Computed values

monoclinic HfO2 in P21/c, N on O's site, charge 0, spin 1/2, on the O site with 3 Hf at a mean 2.08 Å, about C1 symmetry, nucleus: N with 3 Hf at 2.10 to 2.18 Å, part of the defect and with the most spin
functional: r2SCAN on HSE06 geometries
remark: this charge is never the stable one
quadrupolar coupling constant CQ for nitrogen-14: 6.54 MHz
net spin within the atom's Voronoi cell: 0.824 electrons

single gas-phase pair of neutral He and Na atoms, head-on approach along the lowest potential curve found, at the stated c.m. energy
functional: scalar-relativistic MP2
remark: not checked against measurements
distance of closest approach at 1 eV: 1.580 angstrom
distance of closest approach at 3 eV: 1.289 angstrom
distance of closest approach at 10 eV: 1.008 angstrom
distance of closest approach at 30 eV: 0.756 angstrom
distance of closest approach at 100 eV: 0.4542 angstrom
distance of closest approach at 300 eV: 0.2724 angstrom

3R-molybdenum disulphide, lanthanum incorporated on the molybdenum sublattice (LaMo)
functional: DD-RSH-CAM
r_min(La–S), charge state q = -3: 2.70 angstrom
displacement of La from the lattice site in charge state -3: 0.05 angstrom

isolated slab with 7 metal-atom layers built from bulk non-polar Pbcn Hf0.5Zr0.5O2 in the (011) orientation, indices based on a 4.9 × 5.7 × 5.2 Å unit cell, layered Hf/Zr ordering, bare surfaces
functional: r2SCAN+rVV10
remark: not checked against measurements
mean bond distance from O to its 2 nearest-neighbor cations at the surface where the vacuum level is higher: 1.98 angstrom
average Bader charge of 2-fold cation-coordinated oxygen at the higher-vacuum-level surface: -1.25 e
mean bond distance from O to its 3 nearest-neighbor cations at the surface where the vacuum level is higher: 2.07 angstrom
average Bader charge of 3-fold cation-coordinated oxygen at the higher-vacuum-level surface: -1.32 e

Si(100)-(2×1), with one H on each dimer atom, etch step (*Si)2(*SiH)SiH + H2O(g) → (*Si)(*SiH)SiH(OH) + *SiH (H2O breaking the Si-Si back bond), 1.18 nm² cell
functional: transition-state theory on ωB97M-V//r2SCAN+rVV10 with a CCSD(T) cluster correction
remark: r2SCAN+rVV10 missed its lab check on barriers
log10 of the reaction rate per free site (s⁻¹) from the gas at 1 Torr and 25 °C: -23.7
log10 of the reaction rate per free site (s⁻¹) from the gas at 1 Torr and 250 °C: -12.5
log10 of the reaction rate per free site (s⁻¹) from the gas at 1 Torr and 600 °C: -6.5
log10(k/s⁻¹) from the adsorbed state at 25 °C: -18.1
log10(k/s⁻¹) from the adsorbed state at 250 °C: -5.6

bare GaAs(111)B-(2×2), reaction Al(CH3)3(g) → Al(CH3)2* + CH3* (dissociative adsorption) at two atoms of one trimer (bare As and bare As), cell cross-section 1.66 nm² parallel to the surface
functional: r2SCAN+rVV10
bond distance of the new Al-As bond in the product state: 2.52 angstrom
bond distance of the new C-As bond in the product state: 1.96 angstrom

bare Ru(0001) surface, reaction [C5H6O2]H* + AlMe2(OiPr) → [C5H6O2]AlMe(OiPr)* + CH4 (AlMe2(OiPr) = isopropoxodimethylaluminium) at a full inhibitor layer of acetylacetone (enol) (bound by Hacac → C5H7O2* + ½ H2; 2.5 per nm²), in-plane cell area 1.57 nm², pressure of the gas 10 Pa
functional: transition-state theory on rev-vdW-DF2//r2SCAN+rVV10
remark: not checked against measurements; with estimated vibrations
log k (base 10, k in s⁻¹) for the surface reaction from the adsorbed state at 250 °C: -0.4

gaseous MoO2Cl(OH)⁻, doublet, anion of: chloro(hydroxo)dioxomolybdenum
functional: ωB97X-D3(BJ)
net Hirshfeld charge on the Mo atom: 0.69 e
Hirshfeld partial charge of each terminal O ligand at the Mo center: -0.48 e
net Hirshfeld charge on the Cl atom: -0.39 e
Hirshfeld charge on the OH ligand: -0.33 e
spin population (Hirshfeld) of the molybdenum atom: 0.82
Hirshfeld spin population of each monatomic O ligand on the central Mo: 0.03

fcc Ir(111) / one sheet of 2H-MoS2 / fcc Ir(111) junction, listed from the bottom up, matched at 4:3:4 surface cells, strained by up to 0.7%, each crystal's close-packed rows turned from the last one's by 30° then 30°, the two leads aligned, taking the sheet's zigzag rows
functional: r2SCAN+rVV10
remark: an idealized interface
interlayer spacing (between the lower Ir and the 2H-MoS2): 2.28 Å
shortest Ir-S distance (between the lower Ir and the 2H-MoS2): 2.36 Å
shortest Ir-Mo distance (between the lower Ir and the 2H-MoS2): 3.87 Å

splitting of chemisorbed CHC into adsorbed C2 and a hydrogen adatom on Si-terminated WSi2(112) with the tetragonal structure
functional: harmonic transition-state theory on r2SCAN+rVV10//rev-vdW-DF2
remark: the same calculation in rev-vdW-DF2 missed its lab check on barriers; a much lower path may exist
log10 of the rate constant of the forward reaction in s⁻¹ at 200 °C: -5.3
log10 of the rate constant of the forward reaction in s⁻¹ at 300 °C: -2.0
log10 of the rate constant of the forward reaction in s⁻¹ at 400 °C: 0.4
log10 of the reverse rate constant in s⁻¹ at 300 °C, per site at unit coverages: 6.2

H:Si0.5Ge0.5(100)-2×1 with both atoms of every dimer singly H-terminated, band of the bend of GeH bonded to two Ge and Si (mixed with the bend of GeH bonded to Ge and two Si; 2 modes per cell), cell covering 1.2 square nanometres
functional: rev-vdW-DF2
remark: not checked against measurements; one random arrangement of the alloy
infrared intensity I⊥ (per cell, field perpendicular to the surface plane): 0.4 km/mol

Cl_N in a stack of (010)-oriented m-ZrO2 between (001)-oriented TiN electrodes with an O excess of 5.5 nm⁻², electrode surface layer at interface 1, local coordination 5×Ti, areal concentration 9.2×10¹³ cm⁻²
functional: GGA-PBEsol
remark: one site in one model; includes a wider rearrangement of the stack; not checked against measurements
formation energy with the electron reservoir at the electrode Fermi level and Cl2 and N2 molecules as the atomic reservoirs: 0.71 eV